1. bare (0001) face of ruthenium, reaction AlH3(NMe3) → AlH2(NMe3)* + H* (AlH3(NMe3) = trihydrido(trimethylamine)aluminium) at a full inhibitor layer of (dimethylamino)trimethylsilane (bound by SiMe3(NMe2) → SiC5H14N* + ½ H2; 1.9 per nm²), less one molecule per cell,, 1.57 nm² supercell, gas pressure 10 Pa: transition-state theory on optB88-vdW//r²SCAN+rVV10 (remark: not checked against measurements; an unconfirmed saddle; assumes that the H is carried off; with estimated vibrations) log10 of the site-normalised net rate (s⁻¹) at 150 °C, parallel reactions not considered 4.4, log10 of the site-normalised net rate (s⁻¹) at 250 °C, parallel reactions not considered 4.4, log10 of the site-normalised net rate (s⁻¹) at 350 °C, parallel reactions not considered 4.3
2. bare (111) face of copper, reaction [C2H4S2]H* + Ru(EtCp)2 → [C2H4S2]Ru(EtCp)* + EtCpH (Ru(EtCp)2 = bis(ethylcyclopentadienyl)ruthenium) at a full inhibitor layer of 1,2-ethanedithiol (bound by ethanedithiol → C2H5S2* + ½ H2; 6.1 per nm²), 1.48 nm² supercell, gas pressure 10 Pa: transition-state theory on r²SCAN+rVV10 (remark: not checked against measurements; with estimated vibrations) log10 of the desorption rate constant of the gaseous product in s⁻¹ at 250 °C 2.6, base-10 logarithm of the reactive sticking coefficient, 250 °C -13.3
3. bare (110) face of tungsten, reaction [C4H9S]* + Ta(NtBu)(NMe2)3 → NMe2* + [C4H9S]Ta(NtBu)(NMe2)2 (Ta(NtBu)(NMe2)3 = (tert-butylimido)tris(dimethylamido)tantalum) at a full inhibitor layer of butanethiol (bound by BuSH → C4H9S* + ½ H2; 6.1 per nm²), 1.48 nm² supercell: rev-vdW-DF2//r²SCAN+rVV10 (remark: not checked against measurements; an inhibitor lifts off the surface, over an unknown barrier; from a constrained structure, not a true saddle) apparent barrier (transition state vs. separated reactants) 9.15 eV, energy barrier with respect to the adsorbed state 9.67 eV
4. pristine NiSi(010) in the Pnma setting, where b is the smallest lattice parameter, reaction RuCp2 → C10H9Ru* + H* (by C-H scission; RuCp2 = bis(cyclopentadienyl)ruthenium), 1.13 nm² supercell, gas pressure 10 Pa: transition-state theory on rev-vdW-DF2//r²SCAN+rVV10 (remark: this method missed its lab check on sticking probabilities; a higher saddle may lie on the way; crowded by its periodic images; the adsorbed molecule has a nearly broken bond; the slab has a lower form; with estimated vibrations) Arrhenius activation energy at 250 °C, relative to the adsorbed state 1.33 eV, log10 of the rate constant from the adsorbed state in s⁻¹ at 250 °C -0.5
5. amorphous HfO2 with 6.7×10¹⁴ OH/cm², reaction [C6H4FN]H* + Hf(NMe2)4 → [C6H4FN]Hf(NMe2)3* + HNMe2 (Hf(NMe2)4 = tetrakis(dimethylamido)hafnium) at a full inhibitor layer of FC6H4NH2 (bound by FC6H4NH2 + OH* → C6H5NF* + H2O; 3.3 per nm²), 1.19 nm² supercell: optB88-vdW//r²SCAN+rVV10 (remark: not checked against measurements; an unconfirmed saddle; one patch of a glass that a learned potential made; other bonds change too) apparent barrier (transition state vs. separated reactants) -0.10 eV, energy barrier with respect to the adsorbed state 1.03 eV
6. α-cristobalite SiO2(101) with 4.9 single silanols per nm², reaction Ru(tmm)(CO)3 → Ru(tmm)(CO)2* + CO (Ru(tmm)(CO)3 = tricarbonyl(trimethylenemethane)ruthenium) at a full inhibitor layer of (dimethylamino)trimethylsilane (bound by SiMe3(NMe2) + H* → SiC3H9* + C2H7N; 2.5 per nm²), 1.63 nm² cell: ωB97M-V//r²SCAN+rVV10 (remark: not checked against measurements) apparent barrier (transition state vs. separated reactants) 1.87 eV, energy barrier with respect to the adsorbed state 2.39 eV, transition-state destabilization by the inhibitor (positive if raised), inhibited minus uninhibited surface at their respective best sites 0.85 eV, reaction energy from the separated reactants to the adsorbed products 1.32 eV, E(separated products) − E(separated reactants) 1.38 eV
7. hydroxylated wurtzite ZnO(0001) (5.6 bridging OH/nm²), MoCl5 adsorbed, 1.08 nm² supercell, gas pressure 10 Pa: transition-state theory on ωB97M-V//r²SCAN+rVV10 (remark: not checked against measurements; includes a rearrangement of the surface; the polar slab has an unscreened field) lg θeq for molecular adsorption at 250 °C, with no reactions considered 0.0
8. hydroxylated m-ZrO2(-111) slab carrying 4.5 bridging OH per nm², reaction O-H* + Ru(acac)3 → O-Ru(acac)2* + Hacac (Ru(acac)3 = tris(acetylacetonato)ruthenium), 1.33 nm² supercell: HSE06-D3(BJ)//r²SCAN+rVV10 (remark: r2SCAN+rVV10 missed its lab check on barriers; crowded by its periodic images) apparent barrier (transition state vs. separated reactants) -0.74 eV
9. β-Si3N4(0001) surface with 6.0 Cl atoms and 6.0 NH groups per nm², reaction N-H* + HfCl4 → N-HfCl3* + HCl, 1.50 nm² supercell, gas pressure 10 Pa: transition-state theory on optB88-vdW//r²SCAN+rVV10 (remark: r2SCAN+rVV10 missed its lab check on sticking probabilities; a lower path may exist; with estimated vibrations) log10 of the rate constant from the adsorbed state in s⁻¹ at 250 °C -22.5
10. bare TiN(100) slab, reaction [C2H3O2]* + RuCpEt(CO)2 → [C2H3O2]Ru(C5H5)Et(CO)* + CO (RuCpEt(CO)2 = dicarbonyl(cyclopentadienyl)(ethyl)ruthenium) at a full inhibitor layer of acetic acid (bound by AcOH → C2H3O2* + ½ H2; 5.6 per nm²), less one molecule per cell,, 1.78 nm² supercell: r²SCAN+rVV10 (remark: not checked against measurements; from a constrained structure, not a true saddle) apparent barrier (transition state vs. separated reactants) 2.36 eV, energy barrier with respect to the adsorbed state 3.60 eV
11. amorphous MoO3 slab with a surface OH density of 4.1 per nm², modeling the native oxide on molybdenum, reaction Ru(tmm)(CO)3 → Ru(tmm)(CO)2* + CO (Ru(tmm)(CO)3 = tricarbonyl(trimethylenemethane)ruthenium) at a full inhibitor layer of butanethiol (bound by BuSH + OH* → C4H9S* + H2O; 4.1 per nm²), less one molecule per cell,, 1.46 nm² supercell: HSE06-D3(BJ)//r²SCAN+rVV10 (remark: not checked against measurements; one patch of a glass that a learned potential made) reaction energy from the separated reactants to the adsorbed products 1.18 eV, E(separated products) − E(separated reactants) 1.40 eV
12. Si(110) surface with each topmost Si atom capped by one hydrogen atom, MoCl5 adsorbed, 1.25 nm² supercell: transition-state theory on rev-vdW-DF2//r²SCAN+rVV10 (remark: not checked against measurements) log10[k_des,mol (s⁻¹)] at 150 °C 12.3
13. bare (110) face of molybdenum, MoCl5 adsorbed on a full inhibitor layer of phenylphosphonic acid (bound by PhPO3H2 → PC6H6O3* + ½ H2; 2.0 per nm²), less one molecule per cell,, 1.54 nm² supercell: r²SCAN+rVV10 shortest distance from the molecule's Cl to the surface's Mo 2.49 angstrom, shortest Mo(molecule)–Mo(surface) distance 2.57 angstrom, vertical distance of the precursor's Mo above the undisturbed layer's highest heavy atom -2.1 angstrom, net Bader charge on the adsorbed molecule -1.96 e
14. amorphous Al2O3 with 7.2×10¹⁴ OH/cm², reaction O-H* + GaCl3 → O-GaCl2* + HCl at a full inhibitor layer of aniline (bound by aniline + OH* → C6H6N* + H2O; 4.5 per nm²), less one molecule per cell,, 1.11 nm² supercell, gas pressure 10 Pa: transition-state theory on r²SCAN+rVV10 (remark: not checked against measurements; one patch of a glass that a learned potential made; the slab has a lower form; with estimated vibrations) log10 of the desorption rate constant of the gaseous product in s⁻¹ at 250 °C 11.1, base-10 logarithm of the reactive sticking coefficient, 250 °C -1.7
15. H-passivated 4H-SiC(0001) with one H atom per top-layer Si, tricarbonyl(2,3-dimethylbutadiene)ruthenium adsorbed, 0.98 nm² supercell: r²SCAN+rVV10 (remark: on the hexagonally stacked one of this polytype's two terraces) adsorption-induced change in cell dipole moment, positive with the positive end outward -0.03 e Å, ZPE correction to E_ads 0.01 eV, harmonic adsorption entropy at 250 °C and 1 bar -184 J/(mol K)
16. amorphous Ta2O5 with 4.7×10¹⁴ OH/cm², reaction [C2H3O2]H* + Ru(EtCp)2 → [C2H3O2]Ru(EtCp)* + EtCpH (Ru(EtCp)2 = bis(ethylcyclopentadienyl)ruthenium) at a full inhibitor layer of acetic acid (bound by AcOH + OH* → C2H3O2* + H2O; 3.9 per nm²), 1.27 nm² supercell, gas pressure 10 Pa: transition-state theory on optB88-vdW//r²SCAN+rVV10 (remark: not checked against measurements; one patch of a glass that a learned potential made; the reference layer relaxed to a lower form; the slab has a lower form; with estimated vibrations) log10 of the site-normalised net rate (s⁻¹) at 150 °C, parallel reactions not considered -6.5, log10 of the site-normalised net rate (s⁻¹) at 250 °C, parallel reactions not considered -5.4, log10 of the site-normalised net rate (s⁻¹) at 350 °C, parallel reactions not considered -4.6